formula  space group  theory  result  observed
rock salt HfC  -  r2SCAN  mass density 12.66 g/cm³; E_coh 8.07 eV atom⁻¹; density of states at the Fermi level 0.12 per eV per atom  density = 12.7 g/cm³ (ceramic, 298 K), cohesive energy = 8.225 eV per atom (NaCl type)
orthorhombic NbCl2F2  #71  r²SCAN+D4  mass density 3.42 g/cm³; E_hull (compound itself excluded from the hull) -11 meV atom⁻¹  -
trigonal PtAuPbBi  #156  r2SCAN  mass density 13.87 g/cm³; E_hull (compound itself excluded from the hull) 24 meV atom⁻¹; E_coh 3.73 eV atom⁻¹; density of states at the Fermi level 0.47 per eV per atom  -
hexagonal Sc2PbC  #194  r²SCAN+rVV10  mass density 6.91 g/cm³; E_hull (compound itself excluded from the hull) -72 meV atom⁻¹; E_coh 5.58 eV atom⁻¹; density of states at the Fermi level 0.50 per eV per atom  -
MgNiAs  F-43m  r2SCAN  mass density 5.57 g/cm³; E_hull (compound itself excluded from the hull) 73 meV atom⁻¹; E_coh 3.53 eV atom⁻¹; density of states at the Fermi level 0.53 per eV per atom  -
CsCl-type LuPd  #221  r2SCAN  mass density 11.72 g/cm³; E_hull (compound itself excluded from the hull) 7 meV atom⁻¹; E_coh 5.16 eV atom⁻¹; density of states at the Fermi level 0.52 per eV per atom  -
Na3PO4  Pmn21  r2SCAN  mass density 2.51 g/cm³; E_hull (compound itself excluded from the hull) 13 meV atom⁻¹; E_coh 4.60 eV atom⁻¹  Na3PO4 (P-421c): cohesive energy = 4.6 eV per atom (enthalpy of atomisation at 298 K)
ZnGe4S5  P3m1  r²SCAN+rVV10  mass density 4.20 g/cm³; E_hull (compound itself excluded from the hull) 102 meV atom⁻¹; E_coh 3.66 eV atom⁻¹  -
hexagonal LiZnIn  #187  PBEsol  mass density 5.60 g/cm³; density of states at the Fermi level 0.25 per eV per atom  -
trigonal LiCaIrH6  #156  r2SCAN  mass density 3.59 g/cm³; E_hull (compound itself excluded from the hull) 107 meV atom⁻¹; E_coh 3.30 eV atom⁻¹  -
cubic Au3Bi  #223  r2SCAN  mass density 15.89 g/cm³; E_coh 2.96 eV atom⁻¹; density of states at the Fermi level 0.423 per eV per atom  -
tetragonal Pd8Pt11Zn5  #123  PBEsol  mass density 15.88 g/cm³; density of states at the Fermi level 0.93 per eV per atom  -
cubic LiHoIn2  #225  r2SCAN  mass density 7.17 g/cm³; E_hull (compound itself excluded from the hull) 43 meV atom⁻¹; density of states at the Fermi level 0.28 per eV per atom  -
orthorhombic VO2F  #62  r²SCAN+rVV10  mass density 3.60 g/cm³; E_hull (compound itself excluded from the hull) 8 meV atom⁻¹; E_coh 5.54 eV atom⁻¹  -
spinel CdSc2S4  -  r2SCAN  mass density 3.51 g/cm³; E_hull (compound itself excluded from the hull) -22 meV atom⁻¹; E_coh 4.81 eV atom⁻¹  -
RaHCl  P4/nmm  r2SCAN  mass density 5.68 g/cm³; E_hull (compound itself excluded from the hull) -41 meV atom⁻¹; E_coh 3.48 eV atom⁻¹  -
orthorhombic Cs2Al2As2O7  #44  r2SCAN  mass density 3.94 g/cm³; E_hull (compound itself excluded from the hull) -44 meV atom⁻¹; E_coh 4.94 eV atom⁻¹  -
tetragonal YbAg8  #141  r2SCAN  mass density 9.90 g/cm³; E_coh 2.83 eV atom⁻¹; density of states at the Fermi level 0.458 per eV per atom  -
TlSe-type InGaTe2  I4/mcm  HSE06  mass density 5.93 g/cm³; E_hull (compound itself excluded from the hull) 90 meV atom⁻¹  -
CsBiRe2O9  P-1  r2SCAN  mass density 5.76 g/cm³; E_hull (compound itself excluded from the hull) 20 meV atom⁻¹; E_coh 5.14 eV atom⁻¹  -
TiSe3  P21/m  r²SCAN+rVV10  mass density 5.44 g/cm³; E_hull (compound itself excluded from the hull) 11 meV atom⁻¹; E_coh 4.22 eV atom⁻¹  -
In3TaF6  P-31m  r²SCAN+rVV10  mass density 5.51 g/cm³; E_hull (compound itself excluded from the hull) 115 meV atom⁻¹; E_coh 4.56 eV atom⁻¹; density of states at the Fermi level 0.16 per eV per atom  -
tetragonal Cs3MgI4Br  #140  r²SCAN+rVV10  mass density 4.16 g/cm³; E_coh 2.94 eV atom⁻¹  -
tetragonal Cs2Cu2TiSe4  #132  r2SCAN  mass density 5.05 g/cm³; E_hull (compound itself excluded from the hull) -54 meV atom⁻¹; E_coh 3.80 eV atom⁻¹  -